Formula & Space group & Case & Method & Result \\
\hline
Ta4W2Ti3 & P-3m1, #164 & on the lattice of Ta4W2Mo3 & WC & density of states within about 0.2 eV of the Fermi energy 1.415 states/eV per atom \\
B2 RuAl & Pm-3m & - & vdW-DF-cx & density of states within about 0.2 eV of the Fermi energy 0.804 states/eV per atom; average v_F 5.515 10⁵ m/s \\
Cu2Au & Cmcm, #63 & - & HSE & density of states within about 0.2 eV of the Fermi energy 0.228 states/eV per atom \\
TiCu2Sn & I4/mmm, #139 & on the lattice of TiPd2Sn & MS1 & density of states within about 0.2 eV of the Fermi energy 0.592 states/eV per atom; average v_F 3.570 10⁵ m/s \\
CoPtNiAl3 & P4mm, #99 & - & vdW-DF3-opt2 & density of states within about 0.2 eV of the Fermi energy 0.485 states/eV per atom \\
SrRhGe3 & I4mm, #107 & - & vdW-DF2 & density of states within about 0.2 eV of the Fermi energy 0.422 states/eV per atom \\
WFe3 & Pm-3m, #221 & - & HISS & density of states within about 0.2 eV of the Fermi energy 0.372 states/eV per atom; spin polarization near E_F -26.12 %; maximum atom-resolved spin moment 3.601 μ_B \\
LaPtGe3 & I4mm, #107 & - & MGGAC & density of states within about 0.2 eV of the Fermi energy 0.249 states/eV per atom \\